First-principles data

Crystal & Space group & Functional & Computed band gap [eV] \\
\hline
Al3InN4 & P63mc & PBE & 2.6 \\